{"formula": "wurtzite BeO doped with 16.7% Zn on the cation sites", "case": "stress-free, Be40Zn8O48 SQS supercell, one configuration, monodomain", "xc": "r2SCAN+rVV10", "clamped-ion piezoelectric constant e33 [C/m²]": -0.59, "internal-strain part of the piezoelectric constant e33 [C/m²]": 1.09, "clamped-ion elastic constant C33 [GPa]": 478}
{"formula": "polar Pca2₁ phase of Hf0.5Zr0.5O2 with 3.12 cat.% Co and compensating vacancies on 1.56% of O sites", "case": "zero stress, single Zr16Hf15CoO63 SQS, single domain, axis 1 ∥ long axis, axis 3 ∥ P (fluorite reference)", "xc": "r2SCAN+rVV10", "clamped-ion piezoelectric constant e33 [C/m²]": 0.61, "internal-strain part of the piezoelectric constant e33 [C/m²]": -1.99, "clamped-ion elastic constant C33 [GPa]": 432}
{"formula": "wurtzite Al0.75Sc0.25N carrying Zn on the cation sublattice at 2.08% site occupancy and O on the anion sublattice at 2.08% site occupancy", "case": "stress-free, Al35Sc12ZnN47O SQS supercell, one configuration, monodomain", "xc": "r2SCAN+rVV10", "clamped-ion piezoelectric constant e33 [C/m²]": -0.50, "internal-strain part of the piezoelectric constant e33 [C/m²]": 2.75, "clamped-ion elastic constant C33 [GPa]": 389}
{"formula": "polar orthorhombic (Pca21) Hf0.5Zr0.5O2 with Pb on 3.12% of the cation sites and compensating vacancies on 1.56% of the O sites", "case": "stress-free, one quasi-random Zr16Hf15PbO63 cell, single domain, axis 1 the long one and 3 along the polarization as counted from fluorite", "xc": "r2SCAN+rVV10", "clamped-ion piezoelectric constant e33 [C/m²]": 0.64, "internal-strain part of the piezoelectric constant e33 [C/m²]": -2.08, "clamped-ion elastic constant C33 [GPa]": 424}
{"formula": "wurtzite AlN with Be on 25% of the cation sites and Ti on 25% of the cation sites", "case": "stress-free, one quasi-random Al24Be12Ti12N48 cell, single domain", "xc": "r2SCAN+rVV10", "remark": "linear only in small strains", "clamped-ion piezoelectric constant e33 [C/m²]": -0.63, "internal-strain part of the piezoelectric constant e33 [C/m²]": 3.42, "clamped-ion elastic constant C33 [GPa]": 411}
{"formula": "polar orthorhombic HfO2 (space group Pca2_1) with 12.5% of the cations replaced by La and 6.25% by W", "case": "zero stress, single Hf26La4W2O64 SQS, single domain, axis 1 ∥ long axis, axis 3 ∥ P (fluorite reference)", "xc": "r2SCAN+rVV10", "clamped-ion piezoelectric constant e33 [C/m²]": 0.57, "internal-strain part of the piezoelectric constant e33 [C/m²]": -2.37, "clamped-ion elastic constant C33 [GPa]": 429}
{"formula": "calcium- and zirconium-codoped wurtzite AlN, with 25% and 25% of cation sites occupied, respectively", "case": "stress-free, Al24Ca12Zr12N48 SQS supercell, one configuration, monodomain", "xc": "r2SCAN+rVV10", "clamped-ion piezoelectric constant e33 [C/m²]": -0.49, "internal-strain part of the piezoelectric constant e33 [C/m²]": 3.37, "clamped-ion elastic constant C33 [GPa]": 320}
{"formula": "zinc- and silicon-codoped wurtzite AlN, with 8.33% and 8.33% of cation sites occupied, respectively", "case": "(0001)-oriented film at +2% biaxial strain, single Al40Zn4Si4N48 special quasirandom structure, monodomain", "xc": "r2SCAN+rVV10", "clamped-ion piezoelectric constant e33 [C/m²]": -0.38, "internal-strain part of the piezoelectric constant e33 [C/m²]": 2.18, "clamped-ion elastic constant C33 [GPa]": 444}